{"compound": "AbC AbC-stacked parallel bilayer of PbBr2 with the CdI2 layer structure", "system": "stacking order: bottom → top, anions: uppercase", "method": "optB86b-vdW", "remark": "not checked against measurements", "interlayer shear mode of rigid layers [cm-1]": 13.3, "interlayer breathing mode of rigid layers [cm-1]": 22.1}
{"compound": "amorphous indium gallium oxide with an atomic In:Ga ratio of 1:1", "system": "O atom (neighbours Ga at 1.88 Å (which has 4 O), Ga at 1.98 Å (5 O), In at 2.20 Å (5 O), In at 2.61 Å (5 O); 2.25 Å from the defect) at an O vacancy (charge 0; the missing O was bonded to 3 In and 1 Ga; nearest metals In at 1.7 Å, In at 2.0 Å, In at 2.4 Å, Ga at 2.4 Å and Ga at 3.4 Å)", "method": "r²SCAN", "remark": "such values missed their lab check; a learned potential made the glass", "quadrupole coupling C_Q of ¹⁷O [MHz]": 3.99, "field-gradient asymmetry η": 0.52}
{"compound": "tetragonal HfSiO4", "space_group": "I41/amd", "system": "fluorine substitutional on oxygen adjacent to a missing oxygen atom, charge -2, spin 1/2, about Cs symmetry, nucleus: Si with 2 O at 1.75 Å and 1 Hf at 2.51 Å, 2.51 Å from the atom with the most spin", "method": "r2SCAN on HSE06 geometries", "net spin on the atom (in its Voronoi cell) [electrons]": 0.244}
{"compound": "GaP", "system": "gallium on the phosphorus site, total magnetic moment 2 μB for q = 0 and 1 μB for q = -1", "method": "DD-r2SCAN", "remark": "the spin is unsure; such values missed their lab check", "emission width at 0 K (hole capture at charge -1) [eV]": 0.17}
{"compound": "third transition state in the aqueous cleavage of the Si-N bond of Si(OSiH3)3-NHSiH3 (a cluster model of silicon oxynitride) by HO2⁻ (keeping its O-O bond)", "system": "3 further explicit waters, etchant at 1 mol/L, associative path; at this point: Si-N breaks", "method": "ωB97M-V/SMD//B3LYP-D4", "Si-N Wiberg bond order (bond to the leaving group)": 0.13, "intrinsic atomic orbital charge on the central Si [e]": 1.88, "intrinsic atomic orbital charge on the leaving N [e]": -0.99}
{"compound": "clean AlSb(110)", "system": "reaction AsH3(g) → AsH2* + H* (dissociative adsorption; AsH2 goes to the Al atom and H to the Sb atom) at two bonded surface atoms (bare Al and bare Sb), 1.61 nm² cell", "method": "transition-state theory on rev-vdW-DF2//r2SCAN+rVV10", "remark": "r2SCAN+rVV10 missed its lab check on barriers; a higher saddle may lie on the way", "log10 of the rate of crossing the barrier in s⁻¹ (from the gas at 1 Torr, per free site, 400 °C)": 0.9, "log10 of the rate of crossing the barrier in s⁻¹ (from the gas at 1 Torr, per free site, 550 °C)": 1.3, "log10 of the rate of crossing the barrier in s⁻¹ (from the gas at 1 Torr, per free site, 700 °C)": 1.6, "log10 of the rate constant of crossing the barrier in s⁻¹ (from the adsorbed state, 400 °C)": 6.7, "log10 of the rate constant of crossing the barrier in s⁻¹ (from the adsorbed state, 550 °C)": 7.8, "log10 of the rate constant of crossing the barrier in s⁻¹ (from the adsorbed state, 700 °C)": 8.5}
{"compound": "the reaction HF* → F* + H* on Al/Cu-terminated η2-CuAl(001) (axes b < c < a)", "method": "rev-vdW-DF2", "remark": "this method missed its lab check", "activation barrier from the adsorbed reactant [eV]": 0.07, "energy of the transition state relative to the gas-phase reactant [eV]": -0.35}
{"compound": "OH-covered monoclinic HfO2(-111) (2.3 terminal OH nm⁻², 2.3 bridging OH nm⁻²)", "system": "band of the skeletal bend at S bonded to C and three O (mixed with the bend of OH bonded to two Hf; the higher in wavenumber of 2 such; 4 modes per cell) at the reacting site after the step OH* + MeSO3H → O3SMe* + H2O, computational cell 1.3 nm² in area", "method": "r2SCAN+rVV10", "remark": "such values missed their lab check in r2SCAN+rVV10; the product may have lower forms", "harmonic wavenumber of the band's lowest mode [cm-1]": 505, "harmonic wavenumber of the band's highest mode [cm-1]": 570, "harmonic wavenumber (as seen by a field normal to the surface) [cm-1]": 568, "harmonic wavenumber (as seen by a field parallel to the surface) [cm-1]": 517}
{"compound": "O2 on Ru(0001) with 3.1 Me-amd nm⁻² preadsorbed", "system": "1.59 nm² cell, Me-amd: N,N'-dimethylacetamidinate", "method": "rev-vdW-DF2", "shortest bond from adsorbate O to surface Ru [Å]": 2.00, "O-O bond length within the adsorbate [Å]": 1.49}
{"compound": "Se/Se-interfaced GaSe-type In2SSe bilayer, atomic planes S-In-In-Se-Se-In-In-S from the bottom, sliding AbbA BccB to AbbA CaaC", "system": "stacking order: bottom → top, anions: uppercase", "method": "rev-vdW-DF2", "remark": "not checked against measurements; sensitive to the choice of valence shells", "energy of a shear domain wall (Frenkel-Kontorova model) [eV/nm]": 0.613, "energy of a tensile domain wall (Frenkel-Kontorova model) [eV/nm]": 1.018, "width of a tensile domain wall (Frenkel-Kontorova model) [nm]": 5.87}
{"compound": "a-In2O3", "system": "O atom (bonded to 4 In at 2.07 to 2.28 Å) (the higher in coupling of 2 such), undefected host, quenched structure no. 6", "method": "HSE06 on r2SCAN geometries", "remark": "such values missed their lab check; a learned potential made the glass", "quadrupole coupling C_Q of ¹⁷O [MHz]": 2.25}
{"compound": "gas-phase reaction AlMeCl2 → AlCl2 + Me", "method": "a collision-limit estimate on PBE0-D3(BJ)", "remark": "not checked against measurements", "log10 of an upper bound on the high-pressure rate constant in s⁻¹ (200 °C)": -19.7, "log10 of an upper bound on the high-pressure rate constant in s⁻¹ (300 °C)": -13.2, "log10 of an upper bound on the high-pressure rate constant in s⁻¹ (400 °C)": -8.6}
{"compound": "gas-phase dissociation YCl3(NMe3)⁺ (in loosely held pieces) → YCl3⁺ + NMe3", "method": "ωB97M-V//ωB97X-D3(BJ)", "remark": "not checked against measurements", "dissociation energy at 0 K [eV]": 3.36}
{"compound": "c-BN", "system": "magnesium substitutional on boron, charge +1, spin 1, about C3v symmetry, nucleus: B with 4 N at 1.56 to 1.57 Å, 2.77 Å from the atom with the most spin, mean of 3 alike", "method": "PBEsol on HSE06 geometries", "remark": "probably depends on the cell's size", "isotropic ¹¹B hyperfine coupling a [MHz]": -1.49, "axial ¹¹B hyperfine coupling b (A∥ = a + 2b) [MHz]": 0.17, "quadrupole coupling eQVzz/h of ¹¹B [MHz]": -0.07, "net spin on the atom (in its Voronoi cell) [electrons]": -0.001}
{"compound": "reaction N2H4* → 2 NH2* on Mo(321) precovered with 1.2 PhEt per nm²", "system": "1.67 nm² cell, PhEt: ethylbenzene", "method": "r2SCAN+rVV10//rev-vdW-DF2", "remark": "the same calculation in rev-vdW-DF2 missed its lab check on clean surfaces' barriers; any barrier to entering the layer is left out", "energy of the transition state relative to the gas-phase reactant [eV]": -1.65}
{"compound": "V_O with added F near the a-HfO2/a-Al2O3 interface", "system": "at a depth of 5.0 Å in amorphous Al2O3 from interface 1", "method": "HSE06", "remark": "one site in one model; includes a wider rearrangement of the stack; a lower state of another sort isn't counted; an unsure charge correction; a lower structure may be missing; not checked against measurements", "binding energy (positive if bound) relative to a free F atom (Fermi level at the VBM of amorphous HfO2) [eV]": 2.99, "binding energy (positive if bound) relative to a free F atom (Fermi level at mid-gap of amorphous HfO2) [eV]": 5.77}